Calculated properties

Calculations on the product complex of the vapor-phase ligand redistribution InF3 + SiH2I2 → InF2I + SiH2FI (S = 0) with ωB97X-D3(BJ) yield a Si-F internuclear distance for the bond formed in going from reactants to products of 1.58 Å and a Si-F Mayer bond order (bond formed by the reaction) of 1.17.